Computed values

Within RPA+rSE@PBEsol//r2SCAN+rVV10, HF on the (101) surface of α-cristobalite SiO2 carrying 4.9 Cl atoms per nm² (intact molecule, surface coverage 0.61 nm^-2) (remark: not checked against measurements) is found to have an adsorption energy (negative if bound) of -0.25 eV. Within RPA+rSE@PBEsol//r2SCAN+rVV10, TiCl4 adsorbed on hydroxylated anatase TiO2(001) with 4.7 × 10¹⁴ terminal OH per cm² (intact molecule, surface coverage 0.78 nm^-2) (remark: not checked against measurements; the real surface's reconstruction is left out; a bond of the surface opens) is found to have an adsorption energy (negative if bound) of -1.80 eV. CH3Cl adsorbed on the Al/Ni termination of NiAl(110) was studied in RPBE//rev-vdW-DF2 (remark: the same calculation in rev-vdW-DF2 missed its lab check), where its adsorption energy (negative if bound) equals 0.10 eV and its formation energy (against CH4(g), HCl(g) and H2(g)) equals 1.04 eV. Within RPBE//rev-vdW-DF2, Ru(acac)2(CO)2 adsorbed on Ru(0001) precovered with 5.7 NH per nm² (1.59 nm² cell, acac: acetylacetonate) (remark: the same calculation in rev-vdW-DF2 missed its lab check on clean surfaces) is found to have an adsorption energy (negative if bound) of 1.32 eV and a change in adsorption energy from the clean surface (positive if weaker) of 0.80 eV. the cyclic adsorbate cyclo[C(CH2CH3)CH2CH2CH2CH] on an Ir(211) slab was studied in r2SCAN+rVV10//rev-vdW-DF2 (remark: the same calculation in rev-vdW-DF2 missed its lab check), where its adsorption energy (negative if bound) equals -2.78 eV and its formation energy (against CH4(g) and H2(g)) equals 3.87 eV. (3-aminopropyl)triethoxysilane adsorbed on bare RuO2(110) (coverage 0.85 per nm², intact) was studied in rev-vdW-DF2 (remark: the same calculation in r2SCAN+rVV10 missed its lab check; at best metastable, as a reacted form is lower in r2SCAN+rVV10), where its adsorption energy (negative if bound) equals -3.65 eV. Within r2SCAN+rVV10, AlMe2(OiPr) adsorbed on bare Mo(110) (intact molecule, surface coverage 0.89 nm^-2) (remark: this method missed its lab check; counts from the monomer, though the vapour can be largely dimers; at best metastable, as a reacted form is lower in r2SCAN+rVV10) is found to have an adsorption energy (negative if bound) of -2.84 eV. cyclo-[CH(CH2CH3)CH2CH2CH2CH2] on Si-terminated NiSi2(111) was studied in optB88-vdW//rev-vdW-DF2 (remark: the same calculation in rev-vdW-DF2 missed its lab check), where its adsorption energy (negative if bound) equals -0.67 eV and its formation energy (against CH4(g) and H2(g)) equals 3.98 eV. octafluorocyclobutane adsorbed on bare rutile SnO2(110) (intact molecule, surface coverage 0.78 nm^-2) was studied in RPBE-D3//r2SCAN+rVV10 (remark: not checked against measurements; depends on the slab's thickness), where its adsorption energy (negative if bound) equals -0.25 eV. Within RPBE, atomic F adsorbed on bare NiSi(010), in the setting Pnma, whose b is the shortest axis (coverage of 0.89 × 10¹⁴ cm⁻²) (remark: not checked against measurements; the thin slab distorts; the surface is metastable, as it has a lower form) is found to have an adsorption energy (negative if bound) of -5.21 eV and an adsorption energy (against half a free F2 molecule) of -4.23 eV. MoF6 on chlorinated monoclinic HfO2(-111) with 2.3 terminal and 6.9 bridging Cl per nm² (intact molecule, surface coverage 0.76 nm^-2) was studied in RPA@PBEsol//r2SCAN+rVV10 (remark: not checked against measurements), where its adsorption energy (negative if bound) equals -0.25 eV. adsorbed CHF3 on the Si0.5Ge0.5(100)-2×1 surface with singly Cl-terminated dimers (one Cl per dimer atom) (intact molecule, surface coverage 0.82 nm^-2) was studied in RPBE-D3//r2SCAN+rVV10 (remark: not checked against measurements; one random arrangement of the alloy), where its adsorption energy (negative if bound) equals -0.13 eV.